Calculated properties

Within RPBE + harmonic transition-state theory on rescaled r²SCAN geometries and vibrations, interstitial bromine diffusion in cubic Cu (Fm3̄m, cubic) (kick-out path with Br replacing Cu, in 1 bar Br₂, treated as a dilute solid solution with no compound precipitation) (remark: not checked against measurements; the small cell strains the interstitial, raising its energy; the small cell strains the saddle, raising its energy; one saddle of the network is mostly a move of host atoms, with an assumed prefactor; one hop wasn't confirmed by a DFT saddle, so a barrier may be higher) is found to have a log10 of the permeability in atoms/(m s) (100 °C) of -54.3, a log10 of the permeability in atoms/(m s) (400 °C) of -22.0 and a log10 of the permeability in atoms/(m s) (800 °C) of -7.0.